{"formula": "SiO2 on Si3N4", "case": "N vacancy (charge 0; spin moment 1 μB; 6.2 Å into the amorphous Si3N4 from the interface; nearest its centre are N at 1.0 Å, Si at 1.9 Å and Si at 2.1 Å) in a stack", "xc": "PBEsol on HSE06 geometries", "remark": "atoms' shifts narrowly missed their lab check; one small model of the interface", "defect-induced initial-state ΔE_B(N 1s) for one atom at a distance of 1.0 Å from the defect center [eV]": -0.09, "defect-induced initial-state ΔE_B(Si 2p) for one atom at a distance of 1.9 Å from the defect center [eV]": -0.41, "defect-induced initial-state ΔE_B(Si 2p) for one atom at a distance of 2.1 Å from the defect center [eV]": -0.39, "defect-induced initial-state ΔE_B(Si 2p) for one atom at a distance of 2.3 Å from the defect center [eV]": -0.69, "defect-induced initial-state ΔE_B(N 1s) for one atom at a distance of 2.3 Å from the defect center [eV]": 0.55, "defect-induced initial-state ΔE_B(N 1s) for one atom at a distance of 2.9 Å from the defect center [eV]": -0.27}